When SrMo₄O₁₂ (Im3̄m, cubic) is calculated with r2SCAN+U, the absorption cross section per unit volume of a small sphere in water from 400 to 700 nm is 3.1 μm²/μm³ and the absorption cross section per unit volume of a small sphere in water from 700 to 1350 nm is 34 μm²/μm³.
We ran r2SCAN on La₁₂Ru₆Bi (Im3̄, cubic) and found that its absorption cross section per unit volume of a small sphere in water from 400 to 700 nm is 14 μm²/μm³ and its absorption cross section per unit volume of a small sphere in water from 700 to 1350 nm is 4.2 μm²/μm³.
When SrCaZn₂ (Pmc2₁, orthorhombic) is calculated with r2SCAN, the absorption cross section per unit volume of a small sphere in water from 400 to 700 nm is 50 μm²/μm³ and the absorption cross section per unit volume of a small sphere in water from 700 to 1350 nm is 4.7 μm²/μm³.
We ran r2SCAN on Hf₄ZnPN₂ (P6̄m2, hexagonal) and found that its absorption cross section per unit volume of a small sphere in water from 400 to 700 nm is 16 μm²/μm³ and its absorption cross section per unit volume of a small sphere in water from 700 to 1350 nm is 4.9 μm²/μm³.
We ran r2SCAN on La₃Ag₄Sn₄ (Immm, orthorhombic) and found that its absorption cross section per unit volume of a small sphere in water from 400 to 700 nm is 13 μm²/μm³ and its absorption cross section per unit volume of a small sphere in water from 700 to 1350 nm is 4.6 μm²/μm³.
We ran r2SCAN on PtAuGa (Imm2, orthorhombic) and found that its absorption cross section per unit volume of a small sphere in water from 400 to 700 nm is 18 μm²/μm³ and its absorption cross section per unit volume of a small sphere in water from 700 to 1350 nm is 4.7 μm²/μm³.
When Ca₂Zn₇Ga (P4̄m2, tetragonal) is calculated with r2SCAN, the absorption cross section per unit volume of a small sphere in water from 400 to 700 nm is 23 μm²/μm³ and the absorption cross section per unit volume of a small sphere in water from 700 to 1350 nm is 3.6 μm²/μm³.
We ran r2SCAN on La₃Mg₂Zn₉ (Immm, orthorhombic) and found that its absorption cross section per unit volume of a small sphere in water from 400 to 700 nm is 16 μm²/μm³ and its absorption cross section per unit volume of a small sphere in water from 700 to 1350 nm is 4.4 μm²/μm³.
We ran r2SCAN on Hf₃Ir₃GaGe₂ (P6̄2m, hexagonal) and found that its absorption cross section per unit volume of a small sphere in water from 400 to 700 nm is 11 μm²/μm³ and its absorption cross section per unit volume of a small sphere in water from 700 to 1350 nm is 4.2 μm²/μm³.
When Rh₄Cu₂B₃ (Amm2, orthorhombic) is calculated with r2SCAN, the absorption cross section per unit volume of a small sphere in water from 400 to 700 nm is 16 μm²/μm³ and the absorption cross section per unit volume of a small sphere in water from 700 to 1350 nm is 5.9 μm²/μm³.
When AgZnGa₆ (C2/m, monoclinic) is calculated with r2SCAN, the absorption cross section per unit volume of a small sphere in water from 400 to 700 nm is 6.0 μm²/μm³ and the absorption cross section per unit volume of a small sphere in water from 700 to 1350 nm is 1.8 μm²/μm³.
We ran r2SCAN on Hf₄C₂BiP (P6̄m2, hexagonal) and found that its absorption cross section per unit volume of a small sphere in water from 400 to 700 nm is 19 μm²/μm³ and its absorption cross section per unit volume of a small sphere in water from 700 to 1350 nm is 4.1 μm²/μm³.